Simulation summary

Formula & Symmetry & Method & Volume per atom [Å^3/atom] \\
\hline
ZnZrGe₂ & #129 & r²SCAN & 17 \\
InPtFeO₆ & #102 & r2SCAN+U & 11 \\
RuCrTi₂ & #123 & r²SCAN & 15 \\
BePt₄Pa₂Si₃ & #115 & r²SCAN & 17 \\